ordered Mg₀.₂₅Hg₀.₂₅Zn₀.₅Se (P3m1)
functional: PET-OMat-S (machine-learned potential)
bulk modulus K: 48 GPa

Al₃FeMnZn (I4/mmm)
functional: PET-OMat-S (machine-learned potential)
remark: doubtful: it relaxed to a cell whose proportions differ from the given one's by over 8%
bulk modulus K: 123 GPa

ordered Hf₀.₅Zr₀.₅AsS (Imm2)
functional: PET-MAD-S 1.6 (machine-learned potential)
bulk modulus K: 98 GPa

PbSe₃Te₂Zn₄ (Cm)
functional: PBEsol
bulk modulus K: 43 GPa